DFT results

* a regular As-As bond with added 2 H near the interface of Al2O3 on As-terminated In0.5Ga0.5As(001), 1.2 Å into the In0.5Ga0.5As from interface 1, the upper As-terminated (001) face of In0.5Ga0.5As against Al2O3: HISS (remark: one site in one model; a metastable level in HSE06; the same calculation in HSE06 missed its lab check) (+1/0) charge transition level above the VBM of In0.5Ga0.5As 0.14 eV